Calculations on BaCu2O3 (space group P2/m) with DFT-PBEsol (remark: doubtful: it relaxed to a cell whose proportions differ from the given one's by over 8%) yield a density of states within about 0.4 eV of the Fermi level of 0.304 states/eV per atom.
Calculations on Au_Pt in rhombohedral BaCaPtAl (space group R3m) (14.3% Au) with DFT-r2SCAN yield a density of states within about 0.4 eV of the Fermi level of 0.872 states/eV per atom.
Calculations on vanadium incorporated on the zirconium sublattice in rhombohedral Zr3Mo3N4 (space group R32) (1 in 12) with DFT-HSE06 yield a substitution energy of 0.97 eV.
With r²SCAN+rVV10, we obtain for Zn_Cu in tetragonal ScPd2Cu (space group P4/mmm) (1 in 8) a substitution energy of 0.15 eV.
Calculations on a (001)-oriented orthorhombic Cu3ZnAl2 surface (space group Imma) (12.5 Å film) with DFT-r2SCAN yield a surface energy of 1.13 J/m2.
Calculations on O substituting for N (site 2 of 8) in Zn3In2Ge3N8 (space group Pm) (1 in 16) with DFT-HSE06 yield a calculated widest gap near the Fermi level of 0.873 eV and a calculated gap between filled and empty levels of 0.000 eV.
With DFT-HSE06, we obtain for monoclinic Ru4Ag2CuNi5 (space group Cm) a calculated band gap of 0.00 eV.
With MGGAC, we obtain for the (11-20) surface of NaAcPo2 (space group R-3m) (9.6 Å film) an ionization energy of 4.78 eV.
With LDA+U, we obtain for a nanosheet of triclinic NiV2F12 (space group P-1) (1 layer) an electron affinity of 6.75 eV.
Calculations on a (010)-oriented monoclinic Bi3SeS3 surface (space group P21/m) (3.8 Å film) with HSEsol yield a work function of 4.65 eV.
Calculations on hexagonal TaNb2CN2 (space group P-6m2) with DFT-PBEsol yield a density of states within about 0.4 eV of the Fermi level of 0.338 states/eV per atom.
Calculations on a (001)-oriented orthorhombic NiAu6Cu5 surface (space group Immm) (6.0 Å film) with DFT-r2SCAN yield a work function of 4.94 eV.
Calculations on V_Ta^{×} (site 2 of 3) in monoclinic Ta5Ru6Pt (space group C2/m) (24-atom cell) with LAK yield a density of states within about 0.4 eV of the Fermi level of 0.545 states/eV per atom.
With BEEF-vdW, we obtain for Rb2AgCrCl6 (space group Fm-3m) a largest spin moment on one atom of 2.911 μB.
With DFT-r2SCAN, we obtain for the (110) surface of CaYPt2 (space group Fm-3m) (4.9 Å film) (remark: doubtful) a density of states within about 0.2 eV of the Fermi level of 0.667 states/eV per atom.
Calculations on the (010) surface of K2PbSn2Se4 (space group C2/m) (8.3 Å film) with DFT (LDA) (remark: doubtful: it includes the strain energy of another functional's geometry) yield a surface energy of 0.38 J/m2.